Computed values

r2SCAN+rVV10 predicts that a randomly substituted solid solution of Mo0.889W0.111Se2 (P63/mmc) has a volume of 20.6 Å³ per atom.